Mn₁₀B₄GaGe (I422) by DFT (LDA) -> net magnetization 0.97 Bohr magnetons per atom
Sc₄InGa₃N₈ (P3m1), neutral N vacancy (V_N) (site 3 of 8), 48-atom supercell, elemental reference states by DFT-PBEsol -> formation energy E_f 4.44 eV
Hf2Rh2Au (P4/mbm), (101) surface, 10.3 Å film by HSE12 -> work function φ 3.63 eV
Ta₅Mo₂ (R3̄m), (0001) surface plane, 6.5 Å thick film by DFT (r2SCAN) -> average nearest-neighbor distance 2.616 Å, film thickness measured between the outermost atomic centers 5.092 Å, minimum nearest-neighbour distance 2.546 Å
In₅GaN₆ (R3) by M05 -> calculated maximum gap around the Fermi energy 1.853 eV, calculated energy gap between occupied and unoccupied states 1.853 eV
Hg₂NbF₆ (P3̄1m), (101̄0) surface plane, 13.0 Å thick film by hybrid DFT (HSE06) -> work function φ 6.31 eV
CuInS₂ (Pna2₁), (010) surface plane, 15.5 Å thick film by OFR2 -> calculated lowest direct bandgap 0.591 eV [experiment: bulk CuInS2 (chalcopyrite, I-42d): band gap = 1.5 eV]
Fe₃Co₂Ga (C2/m) by DFT (LDA) (remark: doubtful: it includes the strain energy of another functional's geometry) -> mixing energy relative to Co₅Ga and Fe₅Ga in the C2/m structure 14.66 meV per atom
Cd₆Te₃S₂Se (Cm) by DFT (r2SCAN) -> calculated energy gap 0.94 eV
BaCuCoF₆ (C2) by hybrid DFT (HSE06) -> calculated energy gap 2.54 eV
Mo3ReS4Se4 (P3m1), I substituting for Se (site 3 of 4), 1 in 12 by PET-MAD-S 1.6 (machine-learned potential) (remark: doubtful: it includes the strain energy of another functional's geometry) -> substitutional energy 1.54 eV
CsRb3Cd4O2Se4 (P1) by DFT-PBEsol -> E_f -1.01 eV/atom
Cr₃Ir (Pm3̄n), Pt atom occupying an Ir lattice site (Pt_Ir), substitution level 1/8 by DFT (r2SCAN) -> DOS within ~0.4 eV of EF 1.307 states/eV per atom
Ca2AgIn, (100) film, about 10 Å thick ({110} on the underlying cubic axes), with Ba for the outermost Ca by vdW-DF2 -> work function φ 2.98 eV
LaAgPb (P63mc), (11-20) surface, 9.7 Å film by HISS+SOC -> DOS within ~0.2 eV of EF 0.143 states/eV per atom
Y₆In₃O₂ (I4/mmm) by DFT-PBEsol -> elastic stiffness c33 107.5 GPa, elastic stiffness c44 23.78 GPa, Poisson's ratio from the Hill-averaged bulk and shear moduli 0.305, polycrystalline longitudinal sound velocity 4.450 km/s, vt (polycrystal) 2.356 km/s, Debye temperature (elastic) 272.6 K